[SCAN] Ba2RhPdSn4 (space group Amm2), at 6 GPa: theoretical band-gap energy = 0.00 eV
[DFT-HSE06] MnB2 (manganese diboride) (space group P6/mmm): theoretical band-gap energy = 0.00 eV; vs experimental value: band gap 0 eV (a metal, no gap)
[DFT-HSE06] MgK2SiTeSe3 (space group Cm), on the lattice of MgTl2SiTeSe3: theoretical band-gap energy = 3.07 eV
[DFT-HSE06] Sr2ScRuO6 (space group C2/m): theoretical band-gap energy = 1.92 eV
[r2SCAN+D3(BJ)] C5H5Br5 (space group P21/c), at 2 GPa: theoretical band-gap energy = 3.82 eV
[TPSSh] FeSCl7 (space group P1): theoretical band-gap energy = 2.59 eV
[DFT-PBEsol] RuCo2IrRh2Al6 (space group Pmm2): theoretical band-gap energy = 0.00 eV
[LDA (VWN)] Pb2Ca2Sb2Se (space group I4/mmm) (remark: doubtful: the gap is so narrow that the bands may be crossed or inverted): theoretical band-gap energy = 0.12 eV
[vdW-DF-cx] CaPbCu4O6 (space group Pmm2): theoretical band-gap energy = 0.00 eV
[DFT-r2SCAN] AuCu3-type uranium trialuminide, +1.5% uniaxial strain along [001] (remark: not the ground state): theoretical band-gap energy = 0.00 eV; vs experimental value: unstrained UAl3 (Pm-3m): band gap 0 eV (a metal, no gap)
[PBEsol+DMFT] Ti2W2C3 (space group R-3m): theoretical band-gap energy = 0.00 eV
[DFT (LDA)] Ba3Ag3AuIn2 (space group Cm), -0.5% biaxial strain in the (100) plane: theoretical band-gap energy = 0.00 eV
[DFT-PBEsol] ZnCu2SiTe3S (space group Pc): theoretical band-gap energy = 0.33 eV
[r2SCAN+D3(BJ)] CS2 (carbon disulfide) (space group P42/mnm): theoretical band-gap energy = 3.16 eV
[DFT-HSE06] In3Ga4AlAs8 (space group Pm): theoretical band-gap energy = 0.70 eV
[GW (G₀W₀@r2SCAN)] Mg3CdZn2S6 (space group Cm): theoretical band-gap energy = 4.05 eV